Calculated properties

Sc5Co2Sn in I4/mcm was studied in r2SCAN, where its nearest neighbours (Co–Co) equals 2.21 Å, its nearest neighbours (Sc–Co) equals 2.73 Å and its nearest neighbours (Sc–Sn) equals 3.02 Å.
triclinic Co₃TeO₈ in P1 was studied in r2SCAN+U shifted to the HSE06 gap, where its calculated onset above band gap equals 0.13 eV, its onset of direct absorption at 10 per μm equals 1.37 eV, its direct absorption at 589 nm equals 2.3 per μm and its efficiency of an ideal solar cell 0.5 μm thick by direct absorption equals 29.3 %.
tetragonal Sn₂YBa in P4/mmm was studied in r2SCAN, where its interband ε2 (3 eV) equals 12 and its interband ε2 (5 eV) equals 7.0.
Within r2SCAN, Sc2IrCuIn4 in Amm2 is found to have an absorption of a small sphere in water (400 to 700 nm) of 14 μm²/μm³ and an absorption of a small sphere in water (700 to 1350 nm) of 5.4 μm²/μm³.
monoclinic CaHfAs₂O₈ in C2/m was studied in r2SCAN, where its bulk over shear modulus equals 1.49, its longitudinal sound speed equals 4.90 km/s, its transverse sound speed equals 2.91 km/s, its mean sound speed equals 3.22 km/s, its Debye temperature equals 398 K and its minimum lattice thermal conductivity equals 1.0 W/(m K).
tetragonal InScAg₂Se₄ in I4̄ was studied in r2SCAN+rVV10, where its electrons per atom (filled shells, Ag 4d) equals 9.8, its band centre from the valence band top (filled shells, Ag 4d) equals -2.84 eV, its electrons per atom (filled shells, Sc 3d) equals 1.6, its electrons per atom (filled shells, In 5s) equals 1.0, its band centre from the valence band top (filled shells, In 5s) equals -6.15 eV and its electrons per atom (filled shells, In 5p) equals 1.6.
Within r2SCAN, tetragonal Al₂GaNi₉ in P4/mmm is found to have a colour CIELAB (L*) of 85, a colour CIELAB (a*) of -2, a colour CIELAB (b*) of 4 and a colour CIELAB (C*) of 5.
LaTiTaO6 in C2 was studied in r2SCAN shifted to the HSE06 gap, where its onset of direct absorption at 1 per μm equals 5.32 eV, its calculated onset above band gap equals 0.15 eV, its onset of direct absorption at 10 per μm equals 5.43 eV, its direct absorption at 589 nm equals 0.00 per μm and its efficiency of an ideal solar cell 0.5 μm thick by direct absorption equals 0.0 %.
Within r2SCAN, tetragonal Bi₄Ba₈O₁₇ in I4mm is found to have a volume of 19 Å³ per atom.
Within r2SCAN, tetragonal InNi₄La₂Ge₃ in P4̄m2 is found to have a quadrupole coupling size (In) of 193 MHz and a highest NQR line (In) of 32.1 MHz.
orthorhombic Ga₂Rh₃Ti in Cmmm was studied in r2SCAN, where its absorption of a small sphere in water (400 to 700 nm) equals 9.1 μm²/μm³ and its absorption of a small sphere in water (700 to 1350 nm) equals 5.0 μm²/μm³.
tetragonal Al₃ZnCu₁₂ in P4/mmm was studied in r2SCAN, where its states at the Fermi level per eV per atom of its element (Cu 3d) equals 0.099, its states at the Fermi level per eV per atom of its element (Zn 3d) equals 0.008 and its states at the Fermi level per eV per atom of its element (Al 3p) equals 0.52.
Within r2SCAN, tetragonal Ni₉Ta₂Ge in P4/mmm is found to have a reflectance (450 nm) of 61 %, a reflectance (550 nm) of 58 %, a reflectance (633 nm) of 57 % and a reflectance (650 nm) of 57 %.
Within r2SCAN+U, monoclinic PuInRb₂Br₆ in P2₁/c is found to have a nearest neighbours (Pu–Br) of 2.87 Å, a nearest neighbours (In–Br) of 3.23 Å and a nearest neighbours (Rb–Br) of 3.45 Å.
Ac2FeNpO8 in P-1 was studied in r2SCAN+U shifted to the HSE06 gap, where its refractive index at long wavelengths equals 2.21, its electronic permittivity equals 4.88, its refractive index at 589 nm equals 2.35, its birefringence at long wavelengths equals 0.251, its birefringence at 589 nm equals 0.271 and its onset of direct absorption at 1 per μm equals 2.32 eV.
Within r2SCAN+rVV10, Tl5CeSe4 in C2/m is found to have a states at the Fermi level of 0.24 per eV per atom.
hexagonal Zr₅BSb₃ in P6₃/mcm was studied in r2SCAN, where its states at the Fermi level per eV per atom of its element (Zr 4d) equals 0.47, its states at the Fermi level per eV per atom of its element (B 2p) equals 0.12, its states at the Fermi level per eV per atom of its element (Sb 5s) equals 0.007 and its states at the Fermi level per eV per atom of its element (Sb 5p) equals 0.053.
Within r2SCAN+rVV10, tetragonal MnTl₂GeTe₄ in I4̄2m is found to have a mean Bader charge (Tl) of 0.48 e, a mean Bader charge (Mn) of 0.95 e, a mean Bader charge (Ge) of 0.43 e and a mean Bader charge (Te) of -0.59 e.
B2S3 in Cc was studied in HSE06, where its calculated band gap equals 3.0 eV. In the lab, B2S3 (phase not stated) shows a band gap of 3.7 eV.
Within r2SCAN, cubic InZnPd₂ in Fm3̄m is found to have a bulk modulus of 146 GPa.
orthorhombic strontium bismuth titanate (SrBi₄Ti₄O₁₅) in Cmc2₁ was studied in r2SCAN with spin–orbit coupling, where its r2SCAN gap with the coupling equals 2.81 eV.
Within r2SCAN, tetragonal In₃MnHf₄ in P4/mmm is found to have a resistivity times mean free path along worst axis of 37.7 ×10⁻¹⁶ Ω m² and a spin polarisation of current of 19 %.
Within r2SCAN+U, monoclinic NiTlSO₄ in P2₁/m is found to have a calculated least direct gap of 1.71 eV and a calculated band gap with spin-orbit coupling of 1.37 eV.
Within r2SCAN, orthorhombic Ga₃MgY₂ in Fmmm is found to have an electrons per atom (filled shells, Y 4d) of 2.3, a band centre from the Fermi level (filled shells, Y 4d) of -1.92 eV, an electrons per atom (filled shells, Ga 4s) of 1.1, a band centre from the Fermi level (filled shells, Ga 4s) of -6.76 eV, an electrons per atom (filled shells, Ga 4p) of 2.5 and a band centre from the Fermi level (filled shells, Ga 4p) of -2.55 eV.
Rb3Li2TiF9 in P-3m1 was studied in r2SCAN, where its mean electron mass equals 49.00 electron masses.
trigonal VNpI₆ in P3̄1m was studied in r2SCAN+U+rVV10, where its mean electron mass equals 5.50 electron masses.
Within r2SCAN, tetragonal Mg₄Ba₉N in I4/m is found to have a states at the Fermi level of 0.76 per eV per atom.
Within HSE06, Mg3NiO4 in Pm-3m is found to have a calculated band gap of 5.1 eV.
Within r2SCAN, hexagonal Sn₃Co₂ in P6₃/mmc is found to have a bulk modulus of 94 GPa.
Within r2SCAN+rVV10, C17H16N2O3 in P-1 is found to have a mean Bader charge (C) of 0.10 e, a mean Bader charge (H) of 0.08 e, a mean Bader charge (O) of -0.69 e and a mean Bader charge (N) of -0.45 e.
orthorhombic AgBa₂As₃ in Fmmm was studied in r2SCAN+rVV10, where its reflectance (450 nm) equals 39 %, its reflectance (550 nm) equals 43 %, its reflectance (633 nm) equals 39 % and its reflectance (650 nm) equals 38 %.
NiIrCuGa in F-43m was studied in r2SCAN, where its interband ε2 (3 eV) equals 12 and its interband ε2 (5 eV) equals 7.5.